Calculated properties

We ran DFT (PBEsol) on tetragonal SnLaZn in I4/mmm, tetragonal (remark: doubtful: it relaxed to a cell whose proportions differ from the given one's by over 8%) and found that its compression modulus is 62 GPa.

We ran DFT (r2SCAN) on LaIrAuAl5 in Imm2 and found that its lattice constant a is 4.134 Å, its b-axis lattice constant is 7.330 Å, its lattice constant c is 9.961 Å, its ρ is 7.295 g/cc, its mean nearest-neighbour distance is 2.567 Å and its closest atom–atom distance is 2.369 Å.

When a cadmium atom occupying a niobium lattice site in monoclinic NbInO4 in P2/c, monoclinic (1 in 4) is calculated with DFT (PBEsol), the theoretical widest band gap in the vicinity of the Fermi level is 2.721 eV and the theoretical occupied-unoccupied gap is 0.000 eV.

We ran DFT (r2SCAN) on the (001) surface of tetragonal AlNi4 in I4/m, tetragonal (5.3 Å film) and found that its work function φ is 4.9 eV.

When the (100) surface of Hf2Zr2CN in Cmmm (7.5 Å film) is calculated with GAM, the mean density of states in a window of roughly ±0.2 eV centred on EF is 0.837 states/eV per atom.

When the (010) surface of monoclinic ordered In0.2Ga0.8As in Cm, monoclinic (8.1 Å film) is calculated with DFT (r2SCAN), the surface energy is 0.7 J m-2.

We ran HSEsol on an ultrathin sheet of rhombohedral Bi3S4 in R-3m, rhombohedral (1 layer) (remark: doubtful) and found that its work function φ is 4.9 eV.

When the (101) surface of tetragonal Cu4Ni2Y in I4/mmm, tetragonal (3.8 Å film) is calculated with hybrid DFT (HSE06), the mean density of states in a window of roughly ±0.2 eV centred on EF is 0.297 states/eV per atom.